DFT results

| compound | symmetry | functional | vibrationally corrected HSE06 volume V at T = 300 K [Å³/atom] | fraction of the positive contribution to thermal expansion canceled by modes with negative Grüneisen parameters at 300 K (HSE06) [%] |
|---|---|---|---|---|
| Be8Sn7SiAs16 | I-4, No. 82 | first-order quasi-harmonic phonons in HSE06 (with r2SCAN's k-mesh correction) | 21.87 | 6 |
| TiNb3O6 (titanium niobium oxide) | R-3, No. 148 | first-order quasi-harmonic phonons in HSE06 (with r2SCAN's k-mesh correction) | 13.03 | 1 |